DFT results

HSE06 with spin–orbit coupling predicts that conduction electrons in Li$_{2}$SrTa$_{2}$O$_{7}$ in I4/mmm, no. 139 has a maximum PF/τ at room temperature of 6.9 ×10¹⁰ W/(m K² s), a maximum PF/τ at 600 K of 20 ×10¹⁰ W/(m K² s) and a maximum PF/τ at 900 K of 33 ×10¹⁰ W/(m K² s). r2SCAN with spin–orbit coupling predicts that valence-band holes in BaPdTe in I4$_{1}$md, no. 109 (remark: The undoped crystal's own electrons and holes change the coefficient by 10 μV/K or more up to 10¹⁸ per cm³ at 600 K and up to 10¹⁹ at 900 K, and the second set's often at heavier doping and lower temperature too. Those values hang on the gap, and on giving electrons and holes the same relaxation time. r2SCAN usually makes a gap too narrow. HSE06 gives these bands a gap of 1.08 eV) has a maximum PF/τ at room temperature of 20 ×10¹⁰ W/(m K² s), a maximum PF/τ at 600 K of 49 ×10¹⁰ W/(m K² s) and a maximum PF/τ at 900 K of 70 ×10¹⁰ W/(m K² s).